Computed values

DFT (r2SCAN) run on InGaZnO₄ in the amorphous phase, O atom (bonded to 3 In; 2.85 Å from the defect) at an O vacancy holding two H (charge 0; as two H on metals; the missing O was bonded to 1 In, 1 Ga and 1 Zn; nearest metals Ga at 1.9 Å, Zn at 2.3 Å, In at 2.5 Å, Ga at 2.8 Å and Ga at 3.1 Å) (remark: such values missed their lab check; a learned potential made the glass; includes a lasting rearrangement of the glass) finished: C_Q (e²qQ/h) of ¹⁷O = 3.96 MHz, asymmetry parameter η of the electric field gradient tensor = 0.36
transition-state theory on optB88-vdW//r²SCAN+rVV10 run on clean Ru(0001), tetrakis(dimethylamido)hafnium adsorbed on a full inhibitor layer of diethyl sulfide (bound by Et2S → C2H5S* + C2H5*; 2.5 per nm²), less one molecule per cell,, lateral cell area: 1.57 nm² (remark: not checked against measurements; with estimated vibrations) finished: Arrhenius Ea for molecular desorption at 250 °C = 1.25 eV, log10 k_des (k_des in s⁻¹) for desorption of the intact molecule at 150 °C = 4.2, log10 k_des (k_des in s⁻¹) for desorption of the intact molecule at 250 °C = 7.1, log10 k_des (k_des in s⁻¹) for desorption of the intact molecule at 350 °C = 9.0
r²SCAN+rVV10 on rescaled PBEsol geometries run on cubic Pt (Fm-3m, no. 225), adsorbed O* on the (111) facet, unreconstructed vicinal (332) surface, close-packed B-type steps (triangular microfacet), terrace width 12.8 Å, one O atom per 8.3 Å of step length (remark: not checked against measurements) finished: E_terrace − E_step (total energies at the most stable site of each kind, positive if the step is preferred) = 0.23 eV, change in step energy per unit length on moving O from the terrace to the step = -28 meV/Å, base-10 logarithm of the occupation of the most favourable step site relative to the most favourable terrace site (dilute Boltzmann approximation, 25 °C) = 3.9, base-10 logarithm of the occupation of the most favourable step site relative to the most favourable terrace site (dilute Boltzmann approximation, 200 °C) = 2.5, base-10 logarithm of the occupation of the most favourable step site relative to the most favourable terrace site (dilute Boltzmann approximation, 400 °C) = 1.7
PBEsol ΔSCF on r²SCAN+rVV10 geometries run on clean Mo(110), surface Mo atom (bonded to 10 Mo, and to F of the adsorbate; level with the adsorbate-free surface's top heavy atom; one of 7 alike) beside reacted ClF3 (split into Cl (on Mo) and 3 × F (on Mo)), surface coverage 0.89 nm⁻² (remark: its lab check passed, but had no case like this; other products may be lower) finished: BE(Mo 3d5/2) relative to the Fermi edge with single-line experimental calibration = 227.85 eV, binding energy offset of the molybdenum 3d5/2 photoemission peak from the substrate's own peak = -0.05 eV
r²SCAN+rVV10 run on Sn adatom on a freestanding SnO monolayer (remark: not checked against measurements) finished: neutral formation energy referenced to α-Sn = 1.98 eV, E_form of the neutral defect, Sn-rich = 1.98 eV, E_form of the neutral defect, O-rich = 4.61 eV
scalar-relativistic MP2 run on isolated neutral C–Kr atom pair, lowest electronic state obtained, classical binary collision, repulsive part of the potential only, energy in the centre-of-mass frame (remark: not checked against measurements) finished: diffusion cross section at 100 eV = 2.58 Å², diffusion cross section at 300 eV = 1.43 Å², diffusion cross section at 1000 eV = 0.632 Å², diffusion cross section at 3000 eV = 0.267 Å²
r²SCAN ΔSCF run on amorphous In-Ga-Zn oxide (In:Ga:Zn = 2:2:1), Ga atom (neighbours O at 1.80, 1.83, 1.85 and 1.90 Å; nearest metal Ga at 3.00 Å), defect-free, quenched sample 4 (remark: not checked against measurements; a learned potential made the glass) finished: Ga 2p core-level binding energy shift relative to the Ga average in the defect-free film = -0.08 eV
BEEF-vdW on rev-vdW-DF2 geometries run on Si(111) with every atop Si site capped by one H atom, ordered monolayer of the alkyne C14H26 (Si-H* + R-C≡CH → Si-CH=CHR*, R = dodecyl) (remark: this kind of calculation missed its lab check) finished: packing density with the lowest energy per molecule among 3.13, 3.91 and 5.21 = 3.91 molecules/nm²